Calculated properties

Ti4C3O in Cmmm, No. 65; PBEsol; density of electronic states g(E) within roughly 0.2 eV on either side of the Fermi level: 0.317 states/eV per atom
Ga3NbTa4 in I4/mmm, No. 139; N12-SX; density of electronic states g(E) within roughly 0.2 eV on either side of the Fermi level: 0.356 states/eV per atom
W2FeB2 in P4/mbm, +1% uniaxial strain along [001]; mBEEF; density of electronic states g(E) within roughly 0.2 eV on either side of the Fermi level: 0.405 states/eV per atom; spin polarisation in the vicinity of the Fermi level: -18.38 %; largest atomic spin magnetic moment: 1.863 μ_B
delta-Ni3Nb, -1% uniaxial strain parallel to [100]; SG4; density of electronic states g(E) within roughly 0.2 eV on either side of the Fermi level: 0.646 states/eV per atom; ΔE vs. the undeformed cell: 1.314 meV/atom; stress along the uniaxial loading direction (positive for tension): -3.158 GPa
WRhBaO6 in P312, No. 149; LDA+SOC; density of electronic states g(E) within roughly 0.2 eV on either side of the Fermi level: 0.615 states/eV per atom; largest atomic spin magnetic moment: 0.509 μ_B; largest single-atom μ_orb (magnitude): 0.051 μ_B
D019 GaFe3 in P63/mmc, No. 194, parallel spins; mTASK; density of electronic states g(E) within roughly 0.2 eV on either side of the Fermi level: 0.595 states/eV per atom; spin polarisation in the vicinity of the Fermi level: -47.88 %; largest atomic spin magnetic moment: 2.656 μ_B [experiment: GaFe3 (Fm-3m): ordered moment 1.5 μB (for Fe, 298 K, site A)]
La2Au6Tl in P-3m1; HISS; density of electronic states g(E) within roughly 0.2 eV on either side of the Fermi level: 0.357 states/eV per atom
Sc5SeO4 in R-3m, No. 166; PBEsol; density of electronic states g(E) within roughly 0.2 eV on either side of the Fermi level: 0.484 states/eV per atom; GH: 90.35 GPa; isotropic Young's modulus in the Voigt–Reuss–Hill (VRH) scheme: 227.8 GPa; C11: 277.6 GPa; C12: 88.60 GPa; C13: 110.3 GPa
Pd2HfLi in Fm-3m, No. 225, at the lattice parameters of MgHfPd2; r²SCAN-L; density of electronic states g(E) within roughly 0.2 eV on either side of the Fermi level: 0.615 states/eV per atom; average electron speed at the Fermi level: 5.777 10⁵ m/s
VPt3 in Pm-3m, +3% biaxial strain in the (001) plane; LDA (VWN); density of electronic states g(E) within roughly 0.2 eV on either side of the Fermi level: 1.121 states/eV per atom; spin polarisation in the vicinity of the Fermi level: 74.23 %; largest atomic spin magnetic moment: 1.325 μ_B [experiment: unstrained VPt3 (phase not stated): ordered moment 1 μB (for V, 1.7 K, atomically ordered)]
CuAu-type IrNb, +1% uniaxial strain parallel to [001]; MN12-L; density of electronic states g(E) within roughly 0.2 eV on either side of the Fermi level: 0.792 states/eV per atom; average electron speed at the Fermi level: 6.489 10⁵ m/s
BiGaIn6 in P4/mmm, No. 123, biaxially strained by +3% in the (100) plane; PBEsol; density of electronic states g(E) within roughly 0.2 eV on either side of the Fermi level: 0.445 states/eV per atom; mean in-plane stress σ∥ (positive = tensile): 0.700 GPa
Zn3Cu2AgHf3 in P-62m, No. 189; WC; density of electronic states g(E) within roughly 0.2 eV on either side of the Fermi level: 0.650 states/eV per atom
OsMnSi2 in P21, No. 4, at 3 GPa; mTASK; density of electronic states g(E) within roughly 0.2 eV on either side of the Fermi level: 0.173 states/eV per atom; spin polarisation in the vicinity of the Fermi level: -79.20 %; largest atomic spin magnetic moment: 3.129 μ_B
UZnGa in P63/mmc; PBEsol+D3(BJ)-ATM; density of electronic states g(E) within roughly 0.2 eV on either side of the Fermi level: 1.288 states/eV per atom; spin polarisation in the vicinity of the Fermi level: 28.99 %; largest atomic spin magnetic moment: 1.791 μ_B
NiAuSn in I4/mmm; OFR2; density of electronic states g(E) within roughly 0.2 eV on either side of the Fermi level: 0.671 states/eV per atom